Calculated properties

silver zinc titanium telluride Ag₂ZnTiTe₄ (I4̄, No. 82) | r2SCAN | directional harmonic mean hole mass ⟨1/m<sub>h</sub>*⟩⁻¹ 0.488 m0